Simulation summary

diamond cubic elemental silicon (No. 227), substitutional aluminum next to substitutional sulfur (AlSi–SSi), charge 0, spin 1/2, about Cs symmetry, nucleus: S with 2 Si at 2.30 Å and 1 Al at 2.43 Å, part of the defect, 2.76 Å from the atom with the most spin by PBEsol on HSE06 geometries -> ³³S quadrupolar coupling constant C_Q 11.2 MHz, integrated spin magnetization in the atom's Voronoi volume 0.053 electrons
indium gallium zinc oxide (No. 10), substitutional sulfur on the oxygen site (SO), Ga and Zn ordered in rows, charge +1, spin 1/2, on the O site with 2 Ga and 2 Zn at a mean 2.03 Å, about Cs symmetry, nucleus: S with 2 Ga at 2.25 Å and 2 Zn at 2.27 to 2.46 Å, part of the defect and with the most spin by r2SCAN on HSE06 geometries (remark: this charge is never the stable one) -> ³³S quadrupolar coupling constant C_Q -19.7 MHz, integrated spin magnetization in the atom's Voronoi volume 0.480 electrons